crystal  case  method  remark  A_iso(²⁹Si) [MHz]  anisotropic HF interaction constant b for ²⁹Si (defined by A∥ = a + 2b) [MHz]
diamond cubic silicon  sulfur substitutional complexed with a germanium substitutional, charge +1, spin 1/2, about C3v symmetry, nucleus: Si with 3 Si at 2.35 Å and 1 Ge at 2.36 Å, 2.36 Å from the atom with the most spin, mean of 3 alike  r2SCAN on HSE06 geometries  the isotropic part lacks core polarization  11.2  0.39